{"formula": "Al(CH3CH(CH2)CH3)(CH3CH(CH3)O) adsorbed on Al-terminated Al3Ti(110)", "xc": "optB88-vdW//rev-vdW-DF2", "remark": "the same calculation in rev-vdW-DF2 missed its lab check", "E_f (vs. Al(s), CH4(g), H2O(g), H2(g)) [eV]": 1.68}
{"formula": "bare TiN(100)", "case": "reaction Ru(PhEt)(Et-chd) → Ru(PhEt)* + Et-chd* (Ru(PhEt)(Et-chd) = (1-ethyl-1,4-cyclohexadiene)(ethylbenzene)ruthenium) at a full inhibitor layer of aniline (bound by aniline → C6H6N* + ½ H2; 4.5 per nm²), less one molecule per cell,, 1.78 nm² cell", "xc": "rev-vdW-DF2//r2SCAN+rVV10", "remark": "not checked against measurements; its electronic state is in doubt", "energy of the adsorbed products relative to the separated reactants [eV]": -0.63}
{"formula": "initially bare Al(111), after adsorbing 3.6 F per nm²", "case": "reaction F(g) → F(surface), 0.83 nm² cell", "xc": "RPBE//r2SCAN+rVV10", "remark": "r2SCAN+rVV10 missed its lab check; a rebuilt layer, which a real surface needn't reach", "integral reaction energy at this coverage, averaged from zero coverage [eV]": -4.90}
{"formula": "HCOOH* dissociation to HCOO* + H* on Cl/Mo(110) with 5.3 Cl atoms/nm²", "case": "1.12 nm² surface supercell", "xc": "harmonic transition-state theory on optB88-vdW//rev-vdW-DF2", "remark": "the same calculation in rev-vdW-DF2 missed its lab check on clean surfaces' barriers; the layer rearranges into a higher form than its reference, and a lower one may exist; the barrier may be too high, as the path starts above the reactants' lowest state", "log10 of the forward rate coefficient in s⁻¹ at 200 °C": 9.6, "log10 of the forward rate coefficient in s⁻¹ at 300 °C": 10.4, "log10 of the forward rate coefficient in s⁻¹ at 400 °C": 11.0, "log10 k_b (s⁻¹ per site, unit coverages) at 300 °C": -1.9}